DFT results

Formula & Space group & Case & Theory & Remark & Result \\
\hline
HfFeZn4 & F-43m & Ti(Hf), substituted fraction x = 1/4 & r2SCAN+rVV10 & doubtful: a missing or small moment may come from starting with too little spin, or none & substitution energy 0.4 eV \\
pyrite-type MgTe2(110) & Pa-3 & 9.9 Å slab & revTPSS & - & calculated E_gap 1.2 eV \\
La2InGaO6 & C2/m & - & DFT-PBEsol & doubtful: the cell and its end members may not have kept one structure & mixing energy relative to LaInO3 and LaGaO3 in the Imma structure 12.59 meV/atom \\
Sc4Pd2AgIn(10-10) & R-3m & 5.5 Å slab & DFT-r2SCAN & - & mean NN distance 2.714 Å; geometric slab thickness excluding atomic radii 4.760 Å; minimum interatomic distance 2.531 Å \\